* monoclinic SiAs [C2/m], Se_As, Wyckoff position 4i (0.04, 0, 0.32): DFT-HSE06 transition level above valence band (+1/-1) 1.21 eV, transition level below conduction band (+1/-1) 0.31 eV
* rutile HfO2, V_O: DFT-HSE06 (remark: further charges may be stable) transition level above valence band (+2/+1) 3.34 eV, transition level below conduction band (+2/+1) 2.30 eV, transition level above valence band (+1/0) 4.05 eV, transition level below conduction band (+1/0) 1.59 eV
* AgBS2 [R3c], interstitial H: r2SCAN with HSE06 band edges transition level above valence band (+1/-1) 1.18 eV, transition level below conduction band (+1/-1) 1.85 eV
* beta-SnB4O7, In_Sn: r2SCAN with HSE06 band edges transition level above valence band (+1/0) 1.43 eV, transition level below conduction band (+1/0) 3.36 eV, transition level above valence band (0/-1) 2.25 eV, transition level below conduction band (0/-1) 2.54 eV
* monoclinic Ge2SeS [P21/m], F_S: DFT-HSE06 transition level above valence band (+1/-1) 0.98 eV, transition level below conduction band (+1/-1) 0.56 eV
* Ga2SrSi2O8 feldspar, H_i: DFT-HSE06 transition level above valence band (+1/-1) 4.12 eV, transition level below conduction band (+1/-1) 1.74 eV
* orthorhombic Ba2OSe [Pmn21], F_O: DFT-HSE06 transition level above valence band (+1/0) 2.88 eV, transition level below conduction band (+1/0) 0.02 eV
* tetragonal ZnCdTe2 [I-42d], F_Te: DFT-HSE06 transition level above valence band (+1/-1) 1.28 eV, transition level below conduction band (+1/-1) 0.60 eV
* CdGeN2 [I-42d], interstitial N: DFT-HSE06 transition level above valence band (+2/+1) 0.97 eV, transition level below conduction band (+2/+1) 1.05 eV, transition level above valence band (+1/0) 1.86 eV, transition level below conduction band (+1/0) 0.16 eV
* BaSr2MgSi2O8 [P-3m1], Mg vacancy: r2SCAN with HSE06 band edges transition level above valence band (-1/-2) 1.31 eV, transition level below conduction band (-1/-2) 5.35 eV
* monoclinic CdAg2GeTe3Se [Cm], Cr_Ge: r2SCAN+rVV10 with HSE06 band edges (remark: further charges may be stable) transition level above valence band (0/-1) 0.58 eV, transition level below conduction band (0/-1) 0.06 eV
* MgO, (Ti_Mg–V_Mg) defect complex: DFT-HSE06 transition level above valence band (+2/+1) 0.06 eV, transition level below conduction band (+2/+1) 6.48 eV, transition level above valence band (+1/0) 0.43 eV, transition level below conduction band (+1/0) 6.11 eV, transition level above valence band (0/-1) 3.98 eV, transition level below conduction band (0/-1) 2.56 eV
* tetragonal ZnBeGe2As4 [I-42m], H_i: r2SCAN with HSE06 band edges transition level above valence band (+1/0) 0.45 eV, transition level below conduction band (+1/0) 0.01 eV
* orthorhombic Ba3ScCO3F7 [Cmcm], Cl_O, Wyckoff position 8g (0.1, 0.59, 0.25): DFT-HSE06 (remark: further charges may be stable) transition level above valence band (+1/-1) 3.83 eV, transition level below conduction band (+1/-1) 3.31 eV
* m-ZrO2, (Al_Zr–H_i) defect complex: DFT-HSE06 (remark: the host may rearrange around Al_Zr–H_i(+2)) transition level above valence band (+2/+1) 0.24 eV, transition level below conduction band (+2/+1) 4.97 eV
* monoclinic HfCu2Te3 [C2/m], I_Te, Wyckoff position 4i (0.42, 0, 0.64): DFT-HSE06 transition level above valence band (+1/0) 0.49 eV, transition level below conduction band (+1/0) 0.06 eV